{"compound": "RuNb₄Ta₄", "space_group": "C2/m", "system": "(010) surface", "method": "r2SCAN", "surface energy [J/m²]": 2.52}
{"compound": "AgLa₅S₈", "space_group": "I4̄", "system": "(110) surface", "method": "r2SCAN", "surface energy [J/m²]": 0.59}
{"compound": "Lu₈Y₇MoO₃₂", "space_group": "Cm", "system": "(120) surface", "method": "r2SCAN", "remark": "may be polar", "surface energy [J/m²]": 0.86}
{"compound": "ThTa2O7", "space_group": "C2/m", "system": "(401) surface", "method": "r2SCAN", "surface energy [J/m²]": 0.96}
{"compound": "Zr3AsTe3", "space_group": "P63/m", "system": "(12-31) surface", "method": "r2SCAN", "surface energy [J/m²]": 0.75}
{"compound": "silver indium molybdate", "space_group": "P2/c", "system": "(110) surface", "method": "r2SCAN", "surface energy [J/m²]": 0.53}
{"compound": "AgSi29N40", "space_group": "P1", "system": "(011) surface", "method": "r2SCAN", "surface energy [J/m²]": 2.18}
{"compound": "Au₅Pt", "space_group": "C2/m", "system": "(101) surface", "method": "r2SCAN", "surface energy [J/m²]": 1.03}
{"compound": "PdGeSb", "space_group": "P21/c", "system": "(011) surface", "method": "RPBE", "surface energy [J/m²]": 0.61}
{"compound": "chalcopyrite ZnSnAs2", "space_group": "I-42d", "system": "(211) surface", "method": "r²SCAN+rVV10", "surface energy [J/m²]": 0.83}
{"compound": "CdNa₂S₂", "space_group": "P3m1", "system": "(101̄2) surface", "method": "r²SCAN+rVV10", "surface energy [J/m²]": 0.46}
{"compound": "MoIn₃₂Hg₇Se₂₄", "space_group": "P1", "system": "(010) surface", "method": "r²SCAN+rVV10", "surface energy [J/m²]": 0.43}
{"compound": "Ti₃S", "space_group": "Cmcm", "system": "(010) surface", "method": "r2SCAN", "surface energy [J/m²]": 1.74}
{"compound": "CuPd₂Mg", "space_group": "I4/mmm", "system": "(100) surface", "method": "r2SCAN", "surface energy [J/m²]": 1.44}
{"compound": "MnZrSi", "space_group": "Pnma", "system": "(210) surface", "method": "r2SCAN", "surface energy [J/m²]": 1.89}
{"compound": "Ag₂BaGeTe₄", "space_group": "I222", "system": "(011) surface", "method": "r2SCAN", "remark": "perhaps lowered by a distortion", "surface energy [J/m²]": 0.33}